Calculated properties

Task: estimate the r2SCAN+rVV10 result for the reaction B-O + HF → B-F + H-O of one molecule with one B-O bond in borosilicate glass with four B to 15 Si (modelled as Si30B8O72) (at one 1.36 Å bond picked as typical, with the attacked B bonded to 3 O, and the leaving O to 1 B and 1 Si at an angle of 125° to the bond, with the molecule beside it, before it reacts) (remark: the glass is a bond-switching model).
Answer: Bader charge on the attacked B atom 2.42 e, Bader effective charge of the departing O atom -1.61 e, Bader charge of the molecule-derived F -0.79 e and Bader charge on the transferred H atom 0.75 e

Task: estimate the transition-state theory on rev-vdW-DF2//r2SCAN+rVV10 result for Mo(CO)6 adsorbed on a full inhibitor layer of 2,2,6,6-tetramethyl-3,5-heptanedione (enol) (bound by Hthd + OH* → C11H19O2* + H2O; 1.4 per nm²) on amorphous SiO2 film surface with an areal OH density of 4.1/nm² (cell footprint 1.45 nm²) (remark: not checked against measurements; one patch of a glass that a learned potential made; the reference layer relaxed to a lower form; the slab has a lower form; with estimated vibrations).
Answer: 150 °C rate constant for desorption as the intact molecule, as log10(k/s⁻¹) 12.5

Task: estimate the r2SCAN+rVV10 result for the reaction PH3(g) → PH2* + H* (dissociative adsorption; PH2 goes to the Si atom and H to the Sb atom) at the two atoms of one dimer (bare Si and bare Sb) on clean Si(001)-2×1 (2.36 nm² cell) (remark: this method missed its lab check on barriers).
Answer: saddle-point energy relative to the separated reactants 0.22 eV and activation energy for the back reaction 0.83 eV

Task: estimate the r2SCAN ΔSCF on r2SCAN+rVV10 geometries result for an F atom (bonded to Al of the surface) of reacted XeF2 (split into Xe (with no bond to the surface) and 2 × F (on Al)) on amorphous Al2O3 with 7.2 F per nm² (coverage 0.90 per nm²) (remark: not checked against measurements; one small patch, and a learned potential made the glass; the surface is metastable, as it has a lower form; other products may be lower).
Answer: ΔEB(F 1s) relative to Xe-bonded F in XeF2 gas -0.67 eV, F 1s BE shift, initial-state part (reference: F bonded to Xe in gas-phase XeF2) -1.12 eV and screening contribution to the F 1s binding energy shift with respect to F bound to Xe in gaseous XeF2 0.45 eV

Task: estimate the r2SCAN+rVV10 result for brookite TiO2:Zr (2 Zr_Ti in 8 f.u.) (one quasi-random cell, stress-free, space group Pc) (remark: not checked against measurements; the brookite cell's phonons weren't tested).
Answer: shortest crystallographic axis length 5.228 Å, second-longest lattice constant 5.532 Å, lattice constant along the longest crystallographic axis 9.377 Å, volume per formula unit 33.89 Å^3 and max. displacement from ideal site 0.16 Å

Q: What does scalar-relativistic r2SCAN give for an isolated neutral Al–Fe atom pair (lowest state found, V(r)/(Z_1Z_2e²/4πε_0r)) (remark: not checked against measurements)?
A: The screening function at r = 0.45 Å is 0.0857, the screening function at r = 0.5 Å is 0.0701, the screening function at r = 0.6 Å is 0.0490, the screening function at r = 0.7 Å is 0.0354, the screening function at r = 0.8 Å is 0.0250 and the screening function at r = 0.9 Å is 0.0170.

Task: estimate the r2SCAN+rVV10 result for H2O on fluorinated bixbyite In2O3(111) (3.4 bridging F/nm²) (undissociated, 0.56 molecules/nm²) (remark: not checked against measurements).
Answer: E_slab+ads − E_slab − E_ads,free -1.23 eV

Task: estimate the r2SCAN+rVV10 result for monoclinic (P21/c) ZrO2 with Si on 6.25% of the cation sites (clamped to the polar phase's (001) plane at +1% biaxial strain, in its own lowest orientation, one quasi-random Zr30Si2O64 cell).
Answer: effective coordination number of silicon 4.0, mean bond length around Si 1.666 Å, effective coordination number of zirconium 6.5, mean bond length around Zr 2.130 Å, effective coordination number of oxygen 3.1 and mean bond length around O 2.074 Å

Q: What does RPBE//r2SCAN+rVV10 give for the etch step F2(g) → F (on a further Si) + F (on its neighbour Si and a further Si), with the surface's Si-Si parted (the first reaction of F2 near the Si-Si back bond of (*Si)2SiF2; once the site has reacted with 1 F2) on Si(111) with every top Si atom bearing a single F (simulation cell with a 1.15 nm² cross-section parallel to the surface) (remark: not checked against measurements; an adsorbed atom starts beneath the surface)?
A: The energy of adsorption before the reaction step (negative if bound) is 0.09 eV and the energy change from the separated reactants to the product is -4.53 eV.

Q: What does r2SCAN on r2SCAN+rVV10 geometries give for a C atom (in C9H15Pt; bonded to 3 C and Pt) of the adsorbed product of the step Pt(MeCp)Me3 → C9H15Pt* + H* (Pt(MeCp)Me3 dissociates at a C-H bond of the ring's methyl) on clean (111) surface of iridium (surface coverage 0.98 nm⁻²) (remark: the product may have lower forms)?
A: The ground-state partial charge on C from Bader analysis is -0.16 e, the Bader charge of C with the core hole (hole charge included) is -1.16 e and the Bader electron gain ΔN of the adsorbate in response to core ionization (overestimates the transferred charge) is 0.80.

Q: What does CCSD(T) with measured sublimation enthalpies and rev-vdW-DF2's formation energy of the solid give for the reaction 3 Mo(CO)6(g) + 4/3 SiH3Cl(g) → Mo3Si(s) + 1/3 SiCl4(g) + 18 CO(g) + 2 H2(g)?
A: The enthalpy change of the reaction at 298 K is 6.14 eV.

Q: What does transition-state theory on r2SCAN+rVV10 give for the reaction SiH2(NEt2)2 → C8H21N2Si* + H* (by C-H scission; SiH2(NEt2)2 = bis(diethylamino)silane) at a full inhibitor layer of aniline (bound by aniline → C6H6N* + ½ H2; 2.6 per nm²) on bare molybdenum(110) (supercell area 1.54 nm², p_gas = 10 Pa) (remark: not checked against measurements; with estimated vibrations)?
A: The log10 of the attempt frequency for reaction from the adsorbed state in s⁻¹ at 250 °C is 11.7 and the log10(k/s⁻¹) from the adsorbed state at 250 °C is -12.3.

Task: estimate the PBEsol result for wurtzite GaN doped with 25% In on the cation sites (fully relaxed, one Ga36In12N48 SQS, uniform switching through the layered hexagonal (P6_3/mmc) structure) (remark: the same calculation in r2SCAN+rVV10 missed its lab check; real films switch at far lower fields).
Answer: intrinsic coercive field from the maximum slope of the switching path, forward 36.6 MV/cm and theoretical intrinsic coercivity from the steepest slope of the polarization-reversal path, backward 36.1 MV/cm

Task: estimate the LAK on r2SCAN geometries result for an O atom (bonded to 1 In and 2 Ga; to 2 In and 1 Ga without the defect; 2.68 Å from the defect) at interstitial H (charge -1; as H on metal; nearest metals Ga at 1.6 Å, Zn at 1.7 Å, Ga at 3.1 Å, Ga at 3.1 Å and Ga at 3.1 Å) in low-density amorphous InGaZnO4 (5.53 g/cm³) (remark: such values missed their lab check; a learned potential made the glass; usually not the lowest form at this charge).
Answer: oxygen-17 quadrupolar coupling C_Q 3.92 MHz

Q: What does r2SCAN-D4/SMD//B3LYP-D4 give for the aqueous oxidation of the Si-Si bond of Si(SiH3)3-SiH3 (a cluster model of silicon) by H2O2 (3 further explicit waters, etchant at 1 mol/L, multistep oxidation) (remark: this method missed its lab check; in ωB97M-V/SMD it lies below a neighboring minimum, so is no barrier from that side)?
A: The ΔG_TS1 vs. isolated reactants (Si–O bond making plus 2 H transfers, T = 25 °C) is 86.1 kJ/mol.

Task: estimate the optB88-vdW//rev-vdW-DF2 result for RhOCp adsorbed on Rh(211) (remark: the same calculation in rev-vdW-DF2 missed its lab check; a bond is so stretched that an adsorbate may be little more than its pieces).
Answer: formation energy ΔEf with respect to solid rhodium and gaseous CH4, H2O and H2 3.92 eV

Q: What does DD-r2SCAN give for As on Ge's site next to B on Ge's site in diamond-cubic Ge (Fd-3m) (in its lowest form at each charge)?
A: The lowest eigenvalue of the elastic dipole tensor in charge state 0 (positive for lattice expansion) is -9.8 eV, the second-largest principal component of the elastic dipole tensor for charge state 0 (positive if the defect expands the lattice) is -9.8 eV and the elastic dipole tensor, max. principal value (q = 0, > 0 for expansion) is -9.5 eV.

Task: estimate the r2SCAN-D4/SMD//B3LYP-D4 result for Ga-N scission by HOAc (aqueous, GaN modeled as the cluster Ga(OH)2(H2O)-NHGa(OH)2(H2O)) (pathway with the entering group first bound to the metal, at 1 M etchant with 3 more explicit waters) (remark: this method missed its lab check; the change with temperature is unreliable; the metal has fewer neighbors than in many solids, so may react far more easily than its film; the metal may hold too few waters; ωB97M-V's barriers on metals are below measured ones; forms with a further bridge, which can be much lower, were left out).
Answer: log10 of the per-bond transition state theory rate in s⁻¹ at 80 °C in 1 M etchant 6.3

Q: What does HSE06 (partly with r2SCAN force constants) + T-matrix and Boltzmann transport give for a N-on-O substitution (N(O)) in wurtzite beryllia (q = -1, defect density 1×10²⁰ cm⁻³, without phonon-carrier scattering, orientational average) (remark: the same calculation in r2SCAN missed its lab check on dopants that give free carriers; the defect's scattering is probably a little low; the change in the bonds probably reaches beyond the atoms calculated)?
A: The relative decrease in lattice thermal conductivity κL at 300 K is 15 % and the thermal resistivity increment ΔW (300 K) is 0.46 m K/kW.

Task: estimate the HISS result for V_O defect in the interface region of a-HfO2 on a-InGa3Zn2O8 (distance to interface 2 = 3.0 Å, in a-HfO2, Hf coordination number 3) (remark: one site in one model; one charge is only metastable; not converged with the cell's size; a lower structure may be missing; the same calculation in HSE06 missed its lab check).
Answer: trap energy ET − EV for the +2/+1 transition, with respect to the a-InGa3Zn2O8 valence band 4.77 eV and trap energy ET − EV for the +2/0 transition, with respect to the a-InGa3Zn2O8 valence band 4.60 eV

Q: What does r2SCAN give for an O atom (bonded to 2 Ga and 1 Zn; 3.61 Å from the defect) at an O vacancy (charge +2; the missing O was bonded to 4 Zn; nearest metals Zn at 2.2 Å, Zn at 2.6 Å, Zn at 3.0 Å, Ga at 3.1 Å and Zn at 3.2 Å) in amorphous Ga-Zn mixed oxide with a molar Ga-to-Zn ratio of 1:2 (remark: such values missed their lab check; a learned potential made the glass)?
A: The oxygen-17 quadrupolar coupling C_Q is 5.71 MHz and the asymmetry ηQ of the quadrupole coupling tensor is 0.72.

Task: estimate the r2SCAN+rVV10 result for SiH(NMe2)3 adsorbed on bare θ-TaN(0001), ending in Ta (undissociated, 1.12 molecules/nm²) (remark: the surface is metastable, as it has a lower form; at best metastable, as a reacted form is lower in r2SCAN+rVV10).
Answer: Bader charge on the adsorbate (net, positive for electron loss) -0.94 e and adsorbate-induced work function change -1.86 eV

Q: What does transition-state theory on ωB97M-V//r2SCAN+rVV10 give for HfCl4 adsorbed on a full inhibitor layer of CF3COOH (bound by CF3COOH + OH* → C2O2F3* + H2O; 4.2 per nm²), less one molecule per cell, on amorphous HfO2 film surface with an areal OH density of 6.7/nm² (supercell area 1.19 nm², p_gas = 10 Pa) (remark: not checked against measurements; one patch of a glass that a learned potential made; with estimated vibrations)?
A: The log10 θ_mol,eq (fractional, non-reactive) at 250 °C is -5.7.

Task: estimate the HSE06 on r2SCAN+rVV10 geometries result for a rutile TiO2 supercell of 16 formula units containing 1 titanium vacancy and 4 Ta substituting for Ti (minimum-energy configuration among those examined, symmetry F222, at zero applied stress) (remark: not checked against measurements; the rutile cell can't hold a distortion that may lower it).
Answer: calculated band gap Eg 3.38 eV